Compound & Symmetry & Functional & Cell volume per atom [Å³/atom] \\
\hline
Y2VIr3 & R-3m & PBEsol & 17.4 \\
K2Mg2AsBi & P4mm & r2SCAN+SOC & 30.1 \\
Ti2SbTe2 & R-3m & r2SCAN+D3(BJ) & 24.9 \\
Sn3SiSeO7 & C2 & MACE-MPA-0 (machine-learned potential) & 14.6 \\